First-principles data

MACE-MPA-0 (machine-learned potential) predicts that monoclinic Ca2Ti2SnSiO10 (space group C2, no. 5) (remark: doubtful: the cell and its end members may not have kept one structure) has an E_mix (ref. CaTiSiO5 and CaTiSnO5, both C2/c) of 10.00 meV atom⁻¹.